HSE06 on r²SCAN+rVV10 geometries predicts that polar o-Hf0.5Zr0.5O2 with 6.25% of the cations replaced by Y and 1.56% of the O sites left vacant as compensation ((111) film at -1% biaxial strain, one quasi-random Hf15Zr15Y2O63 cell, lowest unconstrained path found for polarization reversal in 32 formula units) (remark: not checked against measurements; its saddle is one of uniform reversal) has an activation barrier for ferroelectric switching of 39.8 meV per formula unit. LDA gives w-GaN:B with B at 8.33% of cation sites ((0001) film at +2% biaxial strain, one quasi-random Ga44B4N48 cell, lowest unconstrained path found for polarization reversal in 48 formula units) (remark: not checked against measurements) an activation barrier for ferroelectric switching of 107.1 meV per formula unit. PBEsol predicts that ZrO2 (Pca2₁) doped with Te at 12.5% of the cation sublattice (stress-free, one quasi-random Zr28Te4O64 cell, lowest unconstrained path found for polarization reversal in 32 formula units) (remark: not checked against measurements) has an activation barrier for ferroelectric switching of 50.3 meV per formula unit. r²SCAN+rVV10 gives wurtzite AlN with Zn on 12.5% of the cation sites and Zr on 12.5% of the cation sites (stress-free, one quasi-random Al36Zn6Zr6N48 cell, lowest unconstrained path found for polarization reversal in 48 formula units) (remark: not checked against measurements) an activation barrier for ferroelectric switching of 72.8 meV per formula unit. PBEsol gives polar orthorhombic (Pca21) ZrO2 with Ca on 3.12% of the cation sites and compensating vacancies on 1.56% of the O sites ((001) film at -2% biaxial strain, one quasi-random Zr31CaO63 cell, lowest unconstrained path found for polarization reversal in 32 formula units) (remark: not checked against measurements) an activation barrier for ferroelectric switching of 24.0 meV per formula unit. PBEsol gives cation–anion codoped Pca2₁ ZrO2 (Sc on 12.5% of cation sites, F on 6.25% of anion sites) (stress-free, one quasi-random Zr28Sc4O60F4 cell, lowest unconstrained path found for polarization reversal in 32 formula units) (remark: not checked against measurements) an activation barrier for ferroelectric switching of 44.4 meV per formula unit. r2SCAN gives wurtzite AlN with B on 16.7% of the cation sites ((0001) film at -1% biaxial strain, one quasi-random Al40B8N48 cell, lowest unconstrained path found for polarization reversal in 48 formula units) (remark: not checked against measurements) an activation barrier for ferroelectric switching of 80.2 meV per formula unit. PBEsol gives wurtzite AlN with 16.7% Ca and 16.7% Zr on the cation sublattice (stress-free, one quasi-random Al32Ca8Zr8N48 cell, uniform polarization reversal through the layered hexagonal structure) (remark: not checked against measurements) an activation barrier for ferroelectric switching of 124.5 meV per formula unit, a relative energy of the reversed state (initial state = 0, dopants not redistributed) of -15.4 meV per formula unit and a half the switched polarization along c of 109.7 μC/cm2. r2SCAN predicts that polar orthorhombic (Pca21) Hf0.5Zr0.5O2 with Mo on 12.5% of the cation sites and compensating vacancies on 6.25% of the cation sites (stress-free, one quasi-random Zr14Hf12Mo4O64 cell, uniform polarization reversal with oxygen crossing the cation planes, through Pbcm) (remark: not checked against measurements) has an activation barrier for ferroelectric switching of 187.6 meV per formula unit, a relative energy of the reversed state (initial state = 0, dopants not redistributed) of 1.2 meV per formula unit and a half the switched polarization along c of 86.3 μC/cm2. r²SCAN+rVV10 predicts that polar orthorhombic (Pca21) ZrO2 with In on 12.5% of the cation sites and Ta on 12.5% of the cation sites (stress-free, one quasi-random Zr24In4Ta4O64 cell, lowest unconstrained path found for polarization reversal in 32 formula units) (remark: not checked against measurements) has an activation barrier for ferroelectric switching of 36.2 meV per formula unit. PBEsol predicts that HfO2 doped with 6.25% W (cation-site basis) in the polar orthorhombic Pca2_1 phase, with 3.12% cation vacancies (cation-site basis) as charge compensation (stress-free, one quasi-random Hf29W2O64 cell, uniform polarization reversal with oxygen crossing the cation planes, through Pbcm) (remark: not checked against measurements) has an activation barrier for ferroelectric switching of 155.1 meV per formula unit, a relative energy of the reversed state (initial state = 0, dopants not redistributed) of 2.2 meV per formula unit and a half the switched polarization along c of 68.1 μC/cm2. r²SCAN+rVV10 gives HfO2 (Pca2₁) doped with Ti at 6.25% of the cation sublattice ((111) film at 0% biaxial strain, one quasi-random Hf30Ti2O64 cell, uniform polarization reversal with the polar and spacer layers swapping roles) (remark: not checked against measurements) an activation barrier for ferroelectric switching of 74.9 meV per formula unit, a relative energy of the reversed state (initial state = 0, dopants not redistributed) of 0.0 meV per formula unit, a half the switched polarization along c of 54.0 μC/cm2 and a spontaneous polarization Ps perpendicular to the film plane of 31.5 μC/cm2. PBEsol predicts that HfO2 (Pca2₁) doped with Ce at 6.25% of the cation sublattice (stress-free, one quasi-random Hf30Ce2O64 cell, lowest unconstrained path found for polarization reversal in 32 formula units) (remark: not checked against measurements) has an activation barrier for ferroelectric switching of 56.6 meV per formula unit. HSE06 on r²SCAN+rVV10 geometries gives polar orthorhombic (Pca21) ZrO2 with Sc on 12.5% of the cation sites and Nb on 12.5% of the cation sites (stress-free, one quasi-random Zr24Sc4Nb4O64 cell, uniform polarization reversal with the polar and spacer layers swapping roles) (remark: not checked against measurements; may be too low, as this method's own top may lie elsewhere; another path to the same state is lower) an activation barrier for ferroelectric switching of 30.9 meV per formula unit. HSE06 on r²SCAN+rVV10 geometries gives ferroelectric orthorhombic (Pca2_1) Hf0.5Zr0.5O2 with 3.12% uncompensated oxygen vacancies (per O site) (stress-free, one quasi-random Hf16Zr16O62 cell, uniform polarization reversal with the polar and spacer layers swapping roles) (remark: not checked against measurements) an activation barrier for ferroelectric switching of 60.4 meV per formula unit. r²SCAN+rVV10 gives Pca21-phase HfO2 doped with 6.25% Al and 6.25% Y (cation-site basis) and containing 3.12% compensating O vacancies (O-site basis) (stress-free, one quasi-random Hf28Al2Y2O62 cell, uniform polarization reversal with the polar and spacer layers swapping roles) (remark: not checked against measurements; the polar phase is strongly distorted) an activation barrier for ferroelectric switching of 34.8 meV per formula unit, a relative energy of the reversed state (initial state = 0, dopants not redistributed) of 27.2 meV per formula unit and a half the switched polarization along c of 33.6 μC/cm2.